Calculated properties

1. CaLaPd6 [P4mm, no. 99], non-spin-polarized: DFT-r2SCAN ρ 9.33 g/cc, cohesive energy of the solid 4.50 eV/atom, DOS(EF) 0.331 per eV per atom